According to vdW-DF, LaPb2NbO6 (Amm2) has an average electron effective mass of 0.57 m0.

At the r2SCAN meta-GGA level, layered perovskite Ti₃La₂Na₂O₁₀ shows an average electron effective mass of 0.63 m0.

At the DFT (PBEsol) level, Sr2SnS4 (Ama2) shows an average electron effective mass of 0.41 m0.

At the DFT (PBE) level, SnSiO4 (F-43m) shows an average electron effective mass of 0.47 m0.

At the DFT-LDA level, PbBi2TiO6 (R3) shows an average electron effective mass of 0.92 m0.

According to PBEsol+D3(BJ)-ATM, ThO₂ (Fm-3m) (-2% biaxial strain parallel to (001)) (remark: doubtful) has an average electron effective mass of 1.35 m0.

According to GLLB-SC, ordered Ge₀.₇₅Si₀.₂₅O₂ (C2) has an average electron effective mass of 0.56 m0.

According to DFT (PBEsol), AlN (Fm-3m) has an average electron effective mass of 0.39 m0.

At the DFT (PBEsol) level, ordered In₀.₂₅Ga₀.₇₅N (P3m1) shows an average electron effective mass of 0.11 m0.

At the DFT (PBE) level, ordered W₀.₅Mo₀.₅O₃ (C2/m) (remark: doubtful: the gap is so narrow that the bands may be inverted) shows an average electron effective mass of 0.23 m0.

At the DFT (PBEsol) level, NbVO5 (Cm) shows an average electron effective mass of 1.21 m0.

According to DFT (PBEsol), HfSr₂SiO₆ (Fm-3m) has an average electron effective mass of 0.68 m0.

According to WC, YScAl2N4 (C2/m) (remark: doubtful) has an average electron effective mass of 0.33 m0.

At the PBE+D3(BJ) level, TiZnO₃ (C2/m) (with the lattice vectors of ZnSnO₃) shows an average electron effective mass of 1.40 m0.

At the DFT-LDA level, Al7P2As5 (R3m) shows an average electron effective mass of 0.34 m0.

According to DFT (PBEsol), B₅NP₄ (Cm) (-3% uniaxial deformation along [010], cell otherwise fixed) has an average electron effective mass of 0.39 m0.